DFT results

Compound	Symmetry	System	Method	Remark	Result
ordered Mg<sub>0.5</sub>Cd<sub>0.5</sub>S<sub>0.75</sub>Te<sub>0.25</sub>(11-20)	P3m1	8.4 Å thick	DFT-r2SCAN	-	specific surface energy 0.36 J m⁻²
ordered Cd<sub>0.8</sub>Zn<sub>0.2</sub>S<sub>0.8</sub>Se<sub>0.2</sub>	R3m	-	DFT-HSE06	-	cell parameter a 4.134 Å; cell parameter along the c axis 50.70 Å; density ρ 4.794 g/cm^3; mean distance to the closest neighbouring atom 2.499 Å; shortest interatomic distance 2.344 Å
InGaAl2P4	P-4m2	Cd substituting for Al (site 3 of 3), 1 in 8	DFT-PBEsol	-	substitution energy E<sub>sub</sub> 1.82 eV
HgZn2SSe2	I-4m2	-	Stillinger-Weber (force field)	without LO-TO splitting	highest optical phonon frequency at Γ 427 1/cm